1. SiCl2 on H-terminated Si0.5Ge0.5(100)-(2×1), with one H per dimer atom, coverage 0.82 per nm², intact: r2SCAN+rVV10 (remark: not checked against measurements; one random arrangement of the alloy; at best metastable, as a reacted form is lower in r2SCAN+rVV10) adsorption energy (negative if bound) -0.70 eV